Simulation summary

## SrPtAl3 [Fmm2]
HSE06 hybrid DFT results
bulk modulus B0: 79 GPa

## Hg₆TeSSe₄ [Cm, no. 8]
Stillinger-Weber (force field) results
bulk modulus B0: 52 GPa